Ca2TaPt4Ge3 (space group P-4m2, #115); r2SCAN meta-GGA; ε_2 at 3 eV excluding the intraband (Drude) term: 11; ε_2 at 5 eV excluding the intraband (Drude) term: 8.4
RhPd2Bi4 (space group C2/m, #12); r2SCAN meta-GGA; ε_2 at 3 eV excluding the intraband (Drude) term: 13; ε_2 at 5 eV excluding the intraband (Drude) term: 5.0
V2WRu (space group Fm-3m, #225); r2SCAN meta-GGA; ε_2 at 0.5 eV excluding the intraband (Drude) term: 83; ε_2 at 0.75 eV excluding the intraband (Drude) term: 214; ε_2 at 1 eV excluding the intraband (Drude) term: 76; ε_2 at 1.25 eV excluding the intraband (Drude) term: 48; ε_2 at 1.5 eV excluding the intraband (Drude) term: 38; ε_2 at 2 eV excluding the intraband (Drude) term: 36
MgHfPt4Si2 (space group Amm2); r2SCAN meta-GGA; ε_2 at 3 eV excluding the intraband (Drude) term: 16; ε_2 at 5 eV excluding the intraband (Drude) term: 10
Sc3ZnN (space group R-3c, #167); r2SCAN meta-GGA; ε_2 at 3 eV excluding the intraband (Drude) term: 13; ε_2 at 5 eV excluding the intraband (Drude) term: 7.6
ZrCu6Ga6 (space group Immm, #71); r2SCAN meta-GGA; ε_2 at 0.5 eV excluding the intraband (Drude) term: 73; ε_2 at 0.75 eV excluding the intraband (Drude) term: 43; ε_2 at 1 eV excluding the intraband (Drude) term: 35; ε_2 at 1.25 eV excluding the intraband (Drude) term: 29; ε_2 at 1.5 eV excluding the intraband (Drude) term: 28; ε_2 at 2 eV excluding the intraband (Drude) term: 22
La2Zn4AlGe3 (space group P-4m2, #115); r2SCAN meta-GGA; ε_2 at 3 eV excluding the intraband (Drude) term: 19; ε_2 at 5 eV excluding the intraband (Drude) term: 7.7
Y3Ni4Sn2 (space group C2/m); r2SCAN meta-GGA; ε_2 at 0.5 eV excluding the intraband (Drude) term: 89; ε_2 at 0.75 eV excluding the intraband (Drude) term: 46; ε_2 at 1 eV excluding the intraband (Drude) term: 28; ε_2 at 1.25 eV excluding the intraband (Drude) term: 22; ε_2 at 1.5 eV excluding the intraband (Drude) term: 20; ε_2 at 2 eV excluding the intraband (Drude) term: 16
Sc5SnTe5 (space group C2/m, #12); r2SCAN+rVV10; ε_2 at 3 eV excluding the intraband (Drude) term: 10; ε_2 at 5 eV excluding the intraband (Drude) term: 7.3
Ca2Zn3Ga5 (space group Ibam, #72); r2SCAN meta-GGA; ε_2 at 0.5 eV excluding the intraband (Drude) term: 35; ε_2 at 0.75 eV excluding the intraband (Drude) term: 22; ε_2 at 1 eV excluding the intraband (Drude) term: 19; ε_2 at 1.25 eV excluding the intraband (Drude) term: 14; ε_2 at 1.5 eV excluding the intraband (Drude) term: 21; ε_2 at 2 eV excluding the intraband (Drude) term: 27
La2Pd2In (space group P4/mbm, #127); r2SCAN meta-GGA; ε_2 at 0.5 eV excluding the intraband (Drude) term: 71; ε_2 at 0.75 eV excluding the intraband (Drude) term: 55; ε_2 at 1 eV excluding the intraband (Drude) term: 29; ε_2 at 1.25 eV excluding the intraband (Drude) term: 21; ε_2 at 1.5 eV excluding the intraband (Drude) term: 19; ε_2 at 2 eV excluding the intraband (Drude) term: 13
Ca2Ga2Al5 (space group P4/mmm); r2SCAN meta-GGA; ε_2 at 0.5 eV excluding the intraband (Drude) term: 64; ε_2 at 0.75 eV excluding the intraband (Drude) term: 34; ε_2 at 1 eV excluding the intraband (Drude) term: 30; ε_2 at 1.25 eV excluding the intraband (Drude) term: 24; ε_2 at 1.5 eV excluding the intraband (Drude) term: 26; ε_2 at 2 eV excluding the intraband (Drude) term: 41
Sc6RuSb2 (space group P-62m, #189); r2SCAN meta-GGA; ε_2 at 0.5 eV excluding the intraband (Drude) term: 52; ε_2 at 0.75 eV excluding the intraband (Drude) term: 42; ε_2 at 1 eV excluding the intraband (Drude) term: 30; ε_2 at 1.25 eV excluding the intraband (Drude) term: 28; ε_2 at 1.5 eV excluding the intraband (Drude) term: 19; ε_2 at 2 eV excluding the intraband (Drude) term: 9.7
Ba3Mg2 (space group P-3m1, #164); r2SCAN meta-GGA; ε_2 at 3 eV excluding the intraband (Drude) term: 6.8; ε_2 at 5 eV excluding the intraband (Drude) term: 1.8
LaPtGa (space group P63/mmc); r2SCAN meta-GGA; ε_2 at 3 eV excluding the intraband (Drude) term: 8.6; ε_2 at 5 eV excluding the intraband (Drude) term: 7.3
Cu3NiS4 (space group I-42m, #121); r2SCAN meta-GGA; ε_2 at 0.5 eV excluding the intraband (Drude) term: 51; ε_2 at 0.75 eV excluding the intraband (Drude) term: 48; ε_2 at 1 eV excluding the intraband (Drude) term: 27; ε_2 at 1.25 eV excluding the intraband (Drude) term: 12; ε_2 at 1.5 eV excluding the intraband (Drude) term: 5.8; ε_2 at 2 eV excluding the intraband (Drude) term: 2.3
Zr6CoPd (space group I4/mmm); r2SCAN meta-GGA; ε_2 at 3 eV excluding the intraband (Drude) term: 14; ε_2 at 5 eV excluding the intraband (Drude) term: 8.9
AgIrBr6 (space group C2/m); r2SCAN+rVV10; ε_2 at 0.5 eV excluding the intraband (Drude) term: 35; ε_2 at 0.75 eV excluding the intraband (Drude) term: 5.9; ε_2 at 1 eV excluding the intraband (Drude) term: 4.7; ε_2 at 1.25 eV excluding the intraband (Drude) term: 4.1; ε_2 at 1.5 eV excluding the intraband (Drude) term: 2.7; ε_2 at 2 eV excluding the intraband (Drude) term: 1.2
V6FeCo (space group P4/mmm, #123); r2SCAN meta-GGA; ε_2 at 0.5 eV excluding the intraband (Drude) term: 103; ε_2 at 0.75 eV excluding the intraband (Drude) term: 77; ε_2 at 1 eV excluding the intraband (Drude) term: 64; ε_2 at 1.25 eV excluding the intraband (Drude) term: 49; ε_2 at 1.5 eV excluding the intraband (Drude) term: 41; ε_2 at 2 eV excluding the intraband (Drude) term: 39
ZrTi2PtN (space group P4/mmm); r2SCAN meta-GGA; ε_2 at 3 eV excluding the intraband (Drude) term: 12; ε_2 at 5 eV excluding the intraband (Drude) term: 8.2
NdRh2Ge2 (space group I4/mmm, #139); r2SCAN meta-GGA; ε_2 at 3 eV excluding the intraband (Drude) term: 11; ε_2 at 5 eV excluding the intraband (Drude) term: 9.0
Ta14WIr (space group Cmmm, #65); r2SCAN meta-GGA; ε_2 at 0.5 eV excluding the intraband (Drude) term: 110; ε_2 at 0.75 eV excluding the intraband (Drude) term: 47; ε_2 at 1 eV excluding the intraband (Drude) term: 26; ε_2 at 1.25 eV excluding the intraband (Drude) term: 22; ε_2 at 1.5 eV excluding the intraband (Drude) term: 20; ε_2 at 2 eV excluding the intraband (Drude) term: 18
DyCoIn5 (space group P4/mmm, #123); r2SCAN meta-GGA; ε_2 at 3 eV excluding the intraband (Drude) term: 17; ε_2 at 5 eV excluding the intraband (Drude) term: 7.4
Zr4SiC2 (space group Cmcm, #63); r2SCAN meta-GGA; ε_2 at 0.5 eV excluding the intraband (Drude) term: 40; ε_2 at 0.75 eV excluding the intraband (Drude) term: 24; ε_2 at 1 eV excluding the intraband (Drude) term: 25; ε_2 at 1.25 eV excluding the intraband (Drude) term: 21; ε_2 at 1.5 eV excluding the intraband (Drude) term: 16; ε_2 at 2 eV excluding the intraband (Drude) term: 15
Ni2F5 (space group C2/m, #12); r2SCAN+U; ε_2 at 0.5 eV excluding the intraband (Drude) term: 0.03; ε_2 at 0.75 eV excluding the intraband (Drude) term: 7.3; ε_2 at 1 eV excluding the intraband (Drude) term: 8.7; ε_2 at 1.25 eV excluding the intraband (Drude) term: 6.1; ε_2 at 1.5 eV excluding the intraband (Drude) term: 3.4; ε_2 at 2 eV excluding the intraband (Drude) term: 2.6
Ti2Rh5Si (space group Pbam, #55); r2SCAN meta-GGA; ε_2 at 0.5 eV excluding the intraband (Drude) term: 44; ε_2 at 0.75 eV excluding the intraband (Drude) term: 32; ε_2 at 1 eV excluding the intraband (Drude) term: 33; ε_2 at 1.25 eV excluding the intraband (Drude) term: 30; ε_2 at 1.5 eV excluding the intraband (Drude) term: 30; ε_2 at 2 eV excluding the intraband (Drude) term: 31
SrLa3Zn4 (space group P4/mmm); r2SCAN meta-GGA; ε_2 at 3 eV excluding the intraband (Drude) term: 6.4; ε_2 at 5 eV excluding the intraband (Drude) term: 4.8
BaIn3Al (space group I4mm, #107); r2SCAN meta-GGA; ε_2 at 0.5 eV excluding the intraband (Drude) term: 46; ε_2 at 0.75 eV excluding the intraband (Drude) term: 28; ε_2 at 1 eV excluding the intraband (Drude) term: 20; ε_2 at 1.25 eV excluding the intraband (Drude) term: 26; ε_2 at 1.5 eV excluding the intraband (Drude) term: 31; ε_2 at 2 eV excluding the intraband (Drude) term: 27
LaTa4Ge2 (space group Cmmm); r2SCAN meta-GGA; ε_2 at 3 eV excluding the intraband (Drude) term: 15; ε_2 at 5 eV excluding the intraband (Drude) term: 13
Mg5IrAg (space group P4/mmm, #123); r2SCAN meta-GGA; ε_2 at 3 eV excluding the intraband (Drude) term: 10; ε_2 at 5 eV excluding the intraband (Drude) term: 2.3
Y2MgSnC (space group P4/mmm, #123); r2SCAN meta-GGA; ε_2 at 3 eV excluding the intraband (Drude) term: 14; ε_2 at 5 eV excluding the intraband (Drude) term: 7.0
SrLaRhO4 (space group I4mm, #107); r2SCAN meta-GGA; ε_2 at 3 eV excluding the intraband (Drude) term: 1.4; ε_2 at 5 eV excluding the intraband (Drude) term: 4.0